Relaxed structures from a DFT study of these cases:
- solid Fe(C11H16BO2)(C5H5) (C11H16BO2 has SMILES CC1(C)OB([c-]2cccc2)OC1(C)C); molecular crystal
- gaseous Fe(C11H16BO2)(C5H5) (C11H16BO2 has SMILES CC1(C)OB([c-]2cccc2)OC1(C)C)

They can include metastable forms, forms that only their symmetry keeps from distorting, and reference structures, such as a clean host or a free molecule. Many lattices were held, and may come from another functional.

The crystal (Fe(C11H16BO2)(C5H5)), relaxed in rev-vdW-DF2 with the lattice free:
{"group": "P2_1/c", "cell": {"a": 12.576, "b": 7.474, "c": 17.575, "beta": 119.61}, "sites": [["B", "4e", 0.2722, 0.5881, 0.5333], ["C", "4e", 0.106, 0.2496, 0.0045], ["C", "4e", 0.1237, 0.0052, 0.792], ["C", "4e", 0.1264, 0.6165, 0.2299], ["C", "4e", 0.1402, 0.1221, 0.1463], ["C", "4e", 0.1726, 0.6511, 0.9175], ["C", "4e", 0.1859, 0.1258, 0.0808], ["C", "4e", 0.2089, 0.5372, 0.8691], ["C", "4e", 0.2457, 0.0712, 0.8466], ["C", "4e", 0.2499, 0.6254, 0.2462], ["C", "4e", 0.2777, 0.7474, 0.4797], ["C", "4e", 0.3239, 0.5095, 0.3185], ["C", "4e", 0.3271, 0.1626, 0.1215], ["C", "4e", 0.3367, 0.5658, 0.9005], ["C", "4e", 0.359, 0.1491, 0.6071], ["C", "4e", 0.3791, 0.6986, 0.968], ["C", "4e", 0.4017, 0.1108, 0.2178], ["Fe", "4e", 0.2421, 0.6995, 0.3552], ["H", "4e", 0.0105, 0.2037, 0.9741], ["H", "4e", 0.0416, 0.0922, 0.1114], ["H", "4e", 0.0437, 0.0394, 0.7977], ["H", "4e", 0.049, 0.6906, 0.1796], ["H", "4e", 0.0804, 0.6629, 0.9079], ["H", "4e", 0.1105, 0.1116, 0.5272], ["H", "4e", 0.1355, 0.2496, 0.955], ["H", "4e", 0.1501, 0.0541, 0.3168], ["H", "4e", 0.1542, 0.247, 0.6788], ["H", "4e", 0.1873, 0.019, 0.1967], ["H", "4e", 0.2756, 0.161, 0.9023], ["H", "4e", 0.2811, 0.7087, 0.2101], ["H", "4e", 0.3166, 0.1157, 0.5374], ["H", "4e", 0.329, 0.0502, 0.6391], ["H", "4e", 0.3813, 0.1998, 0.2589], ["H", "4e", 0.3833, 0.5283, 0.7284], ["H", "4e", 0.3914, 0.0001, 0.3764], ["H", "4e", 0.4227, 0.0075, 0.8496], ["H", "4e", 0.4588, 0.1383, 0.636], ["H", "4e", 0.4712, 0.7457, 0.5024], ["H", "4e", 0.4997, 0.1225, 0.2392], ["O", "4e", 0.1722, 0.5555, 0.544], ["O", "4e", 0.363, 0.0392, 0.0727]]}

A free molecule (1 B, 16 C, 1 Fe, 21 H and 2 O atoms), relaxed in rev-vdW-DF2:
41
pbc="F F F"
H 2.188 -3.039 0.711
H 1.31 -1.572 1.23
H 0.419 -3.09 0.954
H 0.251 -4.075 -1.284
H 1.943 -3.822 -1.783
H 0.607 -3.125 -2.746
H 2.633 -1.781 -3.305
H 2.559 0 -3.215
H 1.056 -0.942 -3.381
H 3.923 -0.121 -1.188
H 3.872 -1.89 -0.981
H 3.288 -0.815 0.323
H -1.917 3.93 2.859
H 0.552 2.998 2.221
H -3.544 1.796 3.245
H 0.449 0.296 2.215
H -2.082 -0.456 2.846
H -4.332 2 0.144
H -2.575 4.023 -0.263
H -3.015 -0.341 -0.239
H -0.172 2.931 -0.893
O -0.314 -1.447 -0.912
O 1.243 0.253 -0.993
B -0.094 -0.082 -0.864
C 1.253 -2.469 0.596
C 0.949 -3.35 -1.728
C 2.053 -0.93 -2.917
C 3.338 -0.951 -0.765
C 0.998 -2.098 -0.865
C 1.952 -0.966 -1.392
C -1.624 2.884 2.796
C -0.32 2.393 2.461
C -2.485 1.756 3
C -0.376 0.962 2.46
C -1.713 0.566 2.79
C -3.29 1.891 -0.151
C -2.361 2.961 -0.365
C -2.597 0.657 -0.352
C -1.094 2.386 -0.697
C -1.225 0.948 -0.697
Fe -1.706 1.733 1.123

A free molecule (1 B, 16 C, 1 Fe, 21 H and 2 O atoms), relaxed in rev-vdW-DF2:
41
pbc="F F F"
H 0.067 0.179 -2.369
H 1.279 -1.051 -2.808
H -0.291 -1.008 -3.656
H 0.877 -3.433 -2.406
H -0.817 -3.485 -2.957
H -0.396 -3.986 -1.293
H -2.819 -3.395 -1.241
H -3.423 -2.269 0.005
H -1.887 -3.135 0.263
H -3.654 -0.575 -1.748
H -2.828 -1.475 -3.046
H -2.232 0.135 -2.549
H 3.54 3.248 1.734
H 1.225 4.405 2.542
H 3.008 1.757 -0.471
H -0.74 3.628 0.837
H 0.36 1.999 -1.019
H 2.844 0.844 3.741
H 0.432 1.908 4.368
H 2.523 -0.717 1.544
H -1.377 1.008 2.557
O 0.457 -1.633 -0.419
O -1.523 -0.503 -0.07
B -0.241 -0.751 0.388
C 0.202 -0.867 -2.682
C -0.165 -3.273 -2.094
C -2.518 -2.645 -0.494
C -2.671 -0.803 -2.187
C -0.342 -1.834 -1.631
C -1.789 -1.468 -1.142
C 2.574 3.153 1.244
C 1.349 3.765 1.671
C 2.293 2.366 0.079
C 0.311 3.357 0.771
C 0.896 2.495 -0.213
C 1.907 0.653 3.22
C 0.631 1.217 3.552
C 1.739 -0.169 2.063
C -0.323 0.742 2.597
C 0.352 -0.128 1.663
Fe 1.173 1.74 1.658

A free molecule (1 B, 16 C, 1 Fe, 21 H and 2 O atoms), relaxed in rev-vdW-DF2:
41
pbc="F F F"
H 0.823 -0.992 -1.991
H -0.156 -0.202 -3.252
H 1.619 -0.281 -3.424
H 0.01 2.203 -3.673
H 1.785 2.338 -3.587
H 0.755 3.305 -2.492
H 2.996 3.17 -1.402
H 3.112 2.659 0.304
H 1.574 3.3 -0.326
H 4.019 0.523 -0.473
H 3.726 0.771 -2.213
H 3.02 -0.641 -1.375
H -3.836 -2.994 1.452
H -2.029 -3.402 3.432
H -2.479 -2.278 -0.787
H 0.446 -2.939 2.417
H 0.168 -2.246 -0.18
H -4.038 0.022 2.548
H -2.026 -0.324 4.33
H -2.939 0.763 0.18
H 0.316 0.199 3.062
O -0.311 1.291 -1.137
O 1.418 0.695 0.27
B 0.052 0.872 0.132
C 0.796 -0.155 -2.704
C 0.861 2.332 -2.988
C 2.453 2.688 -0.576
C 3.271 0.423 -1.273
C 0.882 1.19 -1.983
C 2.046 1.257 -0.929
C -2.756 -2.912 1.358
C -1.8 -3.128 2.405
C -2.039 -2.534 0.175
C -0.493 -2.885 1.87
C -0.642 -2.521 0.492
C -2.979 0.182 2.354
C -1.915 -0.001 3.297
C -2.4 0.573 1.107
C -0.68 0.274 2.629
C -0.966 0.638 1.261
Fe -1.664 -1.229 1.69
